Calculated properties

Formula; System; Theory; Remark; O K-edge absorption threshold (taken at a cross-section of 0.25 Mb) [eV]; Intensity-weighted mean energy of the O K-edge absorption (528–548 eV) [eV]; O K-edge XAS peak position (1st of 2 peaks) [eV]; Photon energy of O K-edge absorption peak 2 of 2 [eV]
low-density a-InGaZnO4 (ρ = 5.53 g/cm³); O atom (neighbours Ga at 1.85 Å (which has 4 O), Ga at 1.88 Å (4 O), Ga at 1.93 Å (4 O)), undefected host, quenched structure no. 3, broadening width 1 eV, energies corrected to reproduce the experimental peak in ZnO; r²SCAN with a full core hole; "such values missed their lab check; a learned potential made the glass"; 532.60; 538.91; 534.0; 539.2